First-principles data

Calculations on Cu_Ti in Ti2C [I41/amd] (1 in 16) with PBEsol yield a lattice constant a of 6.021 Å, a c-axis lattice parameter of 8.490 Å, an average nearest-neighbor distance at the 3-coordinate dopant site of 2.089 Å and a relative change in volume per atom of -1.478 %. Calculations on Be_Si in B20 NiSi (6.25% Be) with r2SCAN yield a lattice constant a of 4.441 Å, an average nearest-neighbor distance at the 7-coordinate dopant site of 2.396 Å and a relative change in volume per atom of -1.621 %.